compound & symmetry & case & theory & remark & result \\
\hline
Ni6GaAl5 & Cmmm & (010) surface, 12.2 Å film & r²SCAN & - & mean NN distance 2.449 Å; slab thickness d between the centres of the outermost atoms 10.39 Å; minimum interatomic distance 2.387 Å \\
Sn$_4$Sc$_3$Si & P$\bar{6}$ & - & r²SCAN & - & density 5.789 g cm⁻³; mean NN distance 2.813 Å; a-axis length 7.328 Å; lattice parameter c 3.934 Å; Si–neighbour distance averaged over the 2 closest atoms 2.742 Å; Sn–neighbour distance averaged over the 2 closest atoms 2.840 Å \\
MgZn7S7Te & P1 & neutral S vacancy (site 3 of 7), 32-atom cell & r²SCAN & - & average outward breathing displacement of the defect's nearest neighbours -0.186 Å; largest displacement of a host atom 0.758 Å \\
InSc$_3$S$_6$ & R3 & arsenic-for-sulfur substitution (site 2 of 2), 1 out of 24 & HSE06 & - & energy of substitution 2.63 eV \\
(0001) CoSr$_3$C$_3$N$_3$ surface & P6$_3$/m & 8.0 Å thick layer & GAM & - & WF 2.14 eV \\
Cd$_4$AsSe$_2$I & I$\bar{4}$2m & neutral iodine vacancy, periodic cell with 32 atoms & r²SCAN & doubtful & total magnetic moment per cell 0.111 μ_B; maximum spin magnetic moment on a single atom 0.004 μ_B \\
(100) AlCuFe surface & P4/nmm & 4.4 Å thick layer & SCAN+rVV10 & doubtful: it includes the strain energy of another functional's geometry & E$_{surf}$ 2.29 J/m2 \\
ordered Hf$_{0.5}$Zr$_{0.5}$V$_2$ & F$\bar{4}$3m & - & r2SCAN+rVV10 & - & near-Fermi-level density of states (DOS, window half-width ≈ 0.4 eV) 2.017 states/eV per atom \\
Mo$_5$V$_5$Nb$_2$ & C2/m & neutral vanadium vacancy (next to 6 Mo, 4 Nb and 4 V), 36-atom supercell, elemental reference states & r²SCAN & - & defect formation energy 4.04 eV \\
(010) ScLaC surface & Pmmn & 9.2 Å thick layer & r²SCAN & - & near-Fermi-level density of states (DOS, window half-width ≈ 0.2 eV) 0.808 states/eV per atom \\
CeNiSb2 & P4/nmm & (101) surface, 11.8 Å film & PBEsol & - & E$_{surf}$ 0.98 J/m2 \\
ordered Sn$_{0.375}$Si$_{0.125}$Ge$_{0.5}$ & Pmm2 & - & PBEsol & - & a-axis length 4.192 Å; b 4.236 Å; lattice parameter c 12.02 Å \\
SnTiPb$_2$O$_6$ & Pmm2 & - & PBEsol & - & calculated E$_g$ 2.15 eV \\
Sc$_4$P$_3$S & Cmmm & - & r²SCAN & - & near-Fermi-level density of states (DOS, window half-width ≈ 0.4 eV) 0.238 states/eV per atom \\
(001) CoIr surface & I4$_1$/amd & 3.7 Å thick layer & r²SCAN & - & near-Fermi-level density of states (DOS, window half-width ≈ 0.2 eV) 1.071 states/eV per atom; spin polarisation of the electronic states near the Fermi level 0.47 %; maximum spin magnetic moment on a single atom 2.023 μ_B \\
SnNi$_6$Se$_2$ & Cm & bismuth-for-tin substitution, 1 out of 4 & r²SCAN & - & a-axis length 5.213 Å; b 5.212 Å; lattice parameter c 9.630 Å; mean dopant–neighbour distance over the 12 closest atoms 2.659 Å; lattice volume change on a per-atom basis 1.003 % \\
cubic BAs & F-43m & Pt substituting for B, 1 in 27 & AM05 & doubtful & total magnetic moment per cell 0.070 μ_B; maximum spin magnetic moment on a single atom 0.017 μ_B \\
AgScRbCsF$_6$ & R3 & - & PBEsol & - & incompressibility 49 GPa \\
Pd$_3$IrAs$_8$ & R$\bar{3}$ & - & HISS & - & near-Fermi-level density of states (DOS, window half-width ≈ 0.4 eV) 0.251 states/eV per atom \\
NbMo7 & P4/mmm & V substituting for Nb, 1 in 4 & PBEsol & - & near-Fermi-level density of states (DOS, window half-width ≈ 0.4 eV) 0.552 states/eV per atom \\
Al$_2$In$_3$BAs$_6$ & Cm & - & HSE06 & - & ΔH$_f$ -0.26 eV atom⁻¹ \\
SrNi4O8 & R-3m & Ir substituting for Ni (site 1 of 2), 1 in 8 & PBEsol & - & near-Fermi-level density of states (DOS, window half-width ≈ 0.4 eV) 0.622 states/eV per atom; maximum spin magnetic moment on a single atom 1.166 μ_B \\
Sn$_3$Y$_{10}$As$_3$ & P$\bar{6}$2m & neutral antisite tin on the arsenic sublattice, 32-atom supercell, elemental reference states & MACE-MPA-0 (machine-learned potential) & - & defect formation energy 0.84 eV \\
Zr4WZn3 & P4/mmm & Al substituting for Zn (next to 1 W, 5 Zn and 8 Zr), 1 in 12 & HISS & - & near-Fermi-level density of states (DOS, window half-width ≈ 0.4 eV) 0.494 states/eV per atom \\
Zr4AsS5 & C2/m & - & SevenNet-0 (machine-learned potential) & - & Debye temperature Θ$_D$ from the average sound velocity 291.8 K \\
SnNb$_4$C$_2$S & P$\bar{6}$m2 & - & HSE06 & - & calculated E$_g$ 0.00 eV \\
Sc2Rh5ZnB2 & P4/mbm & Ga substituting for B, 1 in 8 & r²SCAN & - & near-Fermi-level density of states (DOS, window half-width ≈ 0.4 eV) 0.358 states/eV per atom \\
HgScRbBr$_6$ & P312 & neutral hydrogen interstitial, 27-atom supercell, elemental reference states & AM05 & doubtful: it includes the strain energy of another functional's geometry & defect formation energy 1.35 eV \\
Ga$_6$Rh$_4$Sr & P$\bar{6}$m2 & - & PBEsol & - & a-axis length 7.354 Å; lattice parameter c 3.850 Å \\
WMoRu6 & P-3m1 & (10-11) surface, 8.3 Å film & PBEsol & - & near-Fermi-level density of states (DOS, window half-width ≈ 0.2 eV) 1.103 states/eV per atom \\
Sn5GeSi4 & Cm & neutral Ge-on-Si antisite (next to 4 Sn), 30-atom cell, from the pure elements & PET-MAD-S 1.6 (machine-learned potential) & - & defect formation energy -0.27 eV \\
(110) GaCuOS surface & P2$_1$/c & 8.9 Å thick layer & r2SCAN+rVV10 & - & E$_{surf}$ 0.52 J/m2 \\